First-principles data

With HSE06 hybrid DFT, we obtain for In2Si2S3O3 (P1) (-2% uniaxial strain along [001]) a V/N of 17.1 Å3/atom. Calculations on CaBe intermetallic (Pmma) with DFT (PBEsol) yield a calculated energy gap of 0.00 eV. With HSEsol, we obtain for Ba$_2$InAl$_3$ intermetallic (Cm) a V/N of 27.5 Å3/atom. With DFT (PBEsol), we obtain for the cesium potassium silver fluoride CsKAgF$_5$ (Pmmm) a calculated energy gap of 0.00 eV. With DFT (PBEsol), we obtain for MgCd$_3$ intermetallic (Pm-3m) (in the MgIn$_3$ lattice) a DOS within ~0.2 eV of E$_F$ of 0.413 states/eV per atom and an average v$_F$ of 12.30 10⁵ m/s. With BLYP, we obtain for HgTlInSnI$_4$ (Cm) (remark: doubtful: it relaxed to a cell whose proportions differ from the given one's by over 8%) a hole effective mass (harmonic mean over directions) of 2.113 m0. Calculations on the gallium bismuth selenide GaBiSe$_2$ (C2/m) with r2SCAN meta-GGA yield a V/N of 26.2 Å3/atom. With DFT (PBEsol), we obtain for Cs2KRbAu4Se4 (Imm2) a m$_e$* of 0.37 m0. Calculations on S (P3221) (+0.75% uniaxial strain along [0001]) with HSE06+D3 yield a lattice parameter a of 8.022 Å, a c-axis length of 4.359 Å, a calculated density of 1.972 g/cc, an average nearest-neighbor distance of 2.044 Å, a minimum first-shell coordination distance d$_{min}$ of S of 2.043 Å and a longest S–neighbour distance in the first coordination sphere of 2.048 Å. In the lab, unstrained S (Fddd) shows a density of 2.06 g/cm³ (specific gravity). Calculations on the potassium lithium arsenide KLi$_2$As (R-3m) with r²SCAN0 yield a calculated lowest direct band-gap energy E$_{dir}$ of 1.969 eV. With HSE06 hybrid DFT, we obtain for BaAgGa3 (I-4m2) (on the lattice of BaMgGa3) a calculated energy gap of 0.00 eV. Calculations on GaAlBi2 (I-42d) with DFT (PBEsol) (remark: doubtful; metallic, and in good metals electrons carry most of the heat; the lattice part leaves out scattering by electrons, so may be too high) yield a κ$_L$ along the c axis at 300 K of 13.32 W/m·K.